Calculated properties

TaNb₂W₈ (No. 12); PBEsol; formation energy: -0.07 eV atom⁻¹
Nb₄Pt (No. 69); r²SCAN; formation energy: -0.25 eV atom⁻¹
BaIn₂O₄ (No. 227); LDA (remark: doubtful: it includes the strain energy of another functional's geometry); formation energy: -2.14 eV atom⁻¹
Ti₂Ru₃Ga (No. 123); HSE06 (remark: doubtful: it includes the strain energy of another functional's geometry); formation energy: -0.90 eV atom⁻¹